At the transition-state theory on r2SCAN+rVV10 level, the reaction CH3* + H* → CH4(g) (recombinative desorption) at the two atoms of one dimer (Si-CH3 and Si-H) on otherwise Cl-covered Si(001)-2×1 (2.36 nm² cell) (remark: this method missed its lab check on barriers; the reference surface relaxed to a lower form) shows a log10 of the barrier-crossing rate constant (k in s⁻¹) at 400 °C of -6.8, a log10 of the barrier-crossing rate constant (k in s⁻¹) at 600 °C of -2.1, a log10 of the barrier-crossing rate constant (k in s⁻¹) at 800 °C of 1.0 and a log10 of the barrier-crossing rate constant (k in s⁻¹) at 1000 °C of 3.0.

At the transition-state theory on RPBE//r2SCAN+rVV10 level, the etch step *AlBr + *Br → AlBr2(g) (the Al is an adatom, and takes Br from the terrace) on NiAl(110) with 1.1 Br per nm² on its terrace (0.92 nm² cell) (remark: not checked against measurements; a higher saddle may lie on the way; the products lie above the transition state) shows a log10(k/s⁻¹) for barrier crossing at 25 °C of 11.3, a log10(k/s⁻¹) for barrier crossing at 250 °C of 11.8 and a log10(k/s⁻¹) for barrier crossing at 600 °C of 12.1.

According to transition-state theory on HSE06-D3(BJ)//r2SCAN+rVV10, the reaction SiH4(g) → SiH3* + H* (dissociative adsorption) at the two atoms of one dimer (bare Ge and bare Ge) on clean Si0.5Ge0.5(001)-2×1, strained to the lattice of Si (−2.0%) (2.36 nm² cell) (remark: r2SCAN+rVV10 missed its lab check on barriers; one random arrangement of the alloy) has a log10 of the rate coefficient in s⁻¹ for crossing the barrier out of the adsorbed state at 800 °C of 8.8 and a log10 of the rate coefficient in s⁻¹ for crossing the barrier out of the adsorbed state at 1000 °C of 9.3.

According to transition-state theory on r2SCAN+rVV10, the ligand transfer F* + AlH(CH3)2 → H* + AlF(CH3)2, which hands H to a top Hf atom (originally bonded to 5 F and 1 O) on amorphous HfO2 with 6.7 F per nm² (1.19 nm² cell) (remark: this method missed its lab check on barriers; a higher saddle may lie on the way; a lower path may exist; one patch of a glass that a learned potential made; the barrier may be largely the molecule's release from another site; the products lie above the transition state; the surface is metastable, as it has a lower form) has a log10 of the unimolecular rate constant in s⁻¹ at 150 °C, adsorbed state to transition state of -1.4, a log10 of the unimolecular rate constant in s⁻¹ at 250 °C, adsorbed state to transition state of 1.2 and a log10 of the unimolecular rate constant in s⁻¹ at 350 °C, adsorbed state to transition state of 2.9.